Computed values

1. BiSbTe3 (space group R3m), +0.75% uniaxial strain along [11-20]: PBE+D3(BJ) average lateral strain -0.265 %